DFT results

PBEsol run on platinum silicide (Pnma, no. 62), Cu dopant on a Pt site (remark: the crystal distorts easily, so it may depend on the cell) finished: ΔV_rel, 192-site supercell = -2.8 Å3, nearest defect atom–Si distance = 2.39 angstrom, Δr(Cu), displacement of the defect atom from the site centre = 0.09 angstrom, Bader net charge of the copper atom forming the defect = -0.02 e
HSE06 run on cubic scandium oxide (Ia-3, no. 206), interstitial H, in the lowest-lying minimum on its diffusion path (remark: not checked against measurements) finished: relaxation volume ΔV_rel of the +1 charge state, Fermi energy at the valence band edge = 2.6 Å3, relaxation volume for q = +1, E_F at the CBM = 3.9 Å3
RPBE run on B20 CoSi (P213), Fe on Co's site (remark: not checked against measurements) finished: relaxation volume = 0.6 Å3, local magnetic moment on the solute atom = 0.5 Bohr magnetons, difference in total spin moment between the defective and perfect supercells, M(defect) − M(perfect) = 1.1 Bohr magnetons, dE_f/dε for biaxial strain in the (001) plane, tension positive = -10 meV/%, strain coefficient of the formation energy for uniaxial stress along [100], tension positive = -4 meV/%
r2SCAN run on intermetallic OsAl (Pm-3m, no. 221), interstitial B, most stable position, B coordination: 2 Al + 4 Os (remark: rough, from a coarse k-mesh) finished: relaxation volume = 9.5 Å3
HSE06 run on alpha-alumina (R-3c, no. 167), N dopant on an O site next to interstitial H, lowest-energy configuration for each charge state (remark: not checked against measurements) finished: V_rel (q = 0) = 3.5 Å3, slope of the defect formation energy versus biaxial strain in the (001) plane (tensile positive) for charge state 0 = -67 meV/%, minimum ∂E_form/∂ε over orientations, uniaxial tension along [100] with lateral relaxation, charge state 0 = -35 meV/%, strain derivative of the defect formation energy for uniaxial stress along [100] (tensile strain positive), charge state 0, maximum over defect orientations = -16 meV/%
RPBE run on Ag (Fm-3m), Ta on Ag's site (remark: the same calculation in PBEsol missed its lab check) finished: relaxation volume = -1.9 Å3, dE_f/dε for biaxial strain in the (111) plane, tension positive = 10 meV/%, strain coefficient of the formation energy for uniaxial stress along [100], tension positive = 1 meV/%
PBEsol run on zinc-blende SiGe (F-43m), interstitial Hf, an ordered alloy, in the lowest form on its migration path (remark: not checked against measurements) finished: V_rel (q = 0) = 13.1 Å3
r2SCAN run on gallium nitride, Zn dopant on a Ga site, lowest-energy configuration for each charge state (remark: not checked against measurements) finished: relaxation volume ΔV_rel of the -1 charge state, Fermi energy at the valence band edge = 1.6 Å3, relaxation volume for q = -1, E_F at the CBM = -4.1 Å3, dE_f/dε_∥ ((001) biaxial strain, tension positive, charge state -1, E_F = E_VBM) = -1 meV/%, strain derivative of the defect formation energy under uniaxial tension along [100], charge state -1, Fermi level at the VBM = 0 meV/%
r2SCAN run on monoclinic gallium oxide, F dopant on an O site next to an O vacancy, in the lowest-lying minimum on its diffusion path (remark: the pair may not be bound; a rival form or path lies close; not checked against measurements) finished: relaxation volume ΔV_rel of the +3 charge state, Fermi energy at the valence band edge = 6.8 Å3, relaxation volume for q = +3, E_F at the CBM = 28.5 Å3
r2SCAN run on gold (Fm-3m, no. 225), substitutional Cl impurity finished: ΔV_rel, 216-site supercell = 5.4 Å3, nearest defect atom–Au distance = 2.98 angstrom, Bader net charge of the chlorine atom forming the defect = -0.44 e
r2SCAN run on 4H-silicon carbide, B dopant on a C site next to a B dopant on a Si site, lowest-energy configuration for each charge state (remark: not checked against measurements) finished: V_rel (q = 0) = 0.0 Å3, slope of the defect formation energy versus biaxial strain in the (001) plane (tensile positive) for charge state 0 = 14 meV/%, minimum ∂E_form/∂ε over orientations, uniaxial tension along [100] with lateral relaxation, charge state 0 = -8 meV/%, strain derivative of the defect formation energy for uniaxial stress along [100] (tensile strain positive), charge state 0, maximum over defect orientations = 13 meV/%
RPBE run on aluminum, substitutional Cr impurity (remark: the same calculation in PBEsol missed its lab check) finished: relaxation volume = -6.8 Å3, dE_f/dε for biaxial strain in the (111) plane, tension positive = 35 meV/%, strain coefficient of the formation energy for uniaxial stress along [100], tension positive = 9 meV/%